Computed values

* CaSiF6 in R-3, +2% uniaxial strain along [0001]: GGA-PBEsol median optical transition energy 16.41 eV, axial stress under uniaxial loading (tensile positive) 0.706 GPa
* wurtzite-kesterite CZSiS, under uniaxial strain of -1.5% in the [100] direction: HSE calculated E_g (direct) 3.175 eV; vs experiment: unstrained Cu2ZnSiS4 (wurtz-stannite, Pmn21): smallest direct gap = 3.32 eV (300 K)
* CaAgTeF in #129: r²SCAN V/N 20.9 Å³/atom
* La4Ga2O in I4/mmm: GGA-PBEsol c33 75.73 GPa, c44 9.06 GPa, Poisson's ratio (Hill) 0.354, polycrystalline longitudinal elastic wave velocity v_l 3.705 km/s, speed of sound (shear waves, polycrystal) 1.761 km/s, θ_D from the mean sound velocity 197.9 K
* Co2Cu7 in #162: MACE-MPA-0 (machine-learned potential) heat of formation 0.09 eV/atom
* Ni3Ag2Cu2 in #107: r²SCAN heat of formation 0.16 eV/atom
* C10H12N2O8S2 in P-1, at 0.5 GPa: PET-OMAD-S+D3(BJ) (machine-learned potential) (remark: without LO-TO splitting) highest phonon wavenumber at q = 0 (without LO–TO splitting) 3162 1/cm
* Cu2MnAlO4 in #164: CHGNet 0.3.0 (machine-learned potential) minimum optical phonon frequency ω_min at the Γ point (imaginary modes negative) -524.1 1/cm